Computed values

r²SCAN on HSE06 geometries run on wurtzite GaN (P63mc), Fe on Ga's site next to Sc on Ga's site, charge 0, spin 5/2, about C1 symmetry, nucleus: Sc with 4 N at 2.05 to 2.07 Å, part of the defect, 3.21 Å from the atom with the most spin (remark: not checked against measurements) finished: e²qQ/h of ⁴⁵Sc = -5.54 MHz
r²SCAN on HSE06 geometries run on ordered Hf₀.₅Zr₀.₅O₂ (Pc), Sc atom occupying a Hf lattice site (Sc(Hf)), polar orthorhombic phase, Hf and Zr in alternate (001) planes, charge 0, spin 1/2, about C1 symmetry, nucleus: Sc with 7 O at 2.11 to 2.32 Å, part of the defect, 2.16 Å from the atom with the most spin (remark: not checked against measurements; a lower, rearranged state exists) finished: e²qQ/h of ⁴⁵Sc = 8.49 MHz